DFT results

[DFT (LDA)] CoGaGe (space group F-43m) (remark: doubtful: it includes the strain energy of another functional's geometry): formation energy from the elements = -0.17 eV/atom
[hybrid DFT (HSE06)] MnCoPt2Ni2 (space group P2/m) (remark: doubtful: it includes the strain energy of another functional's geometry): formation energy from the elements = -0.40 eV/atom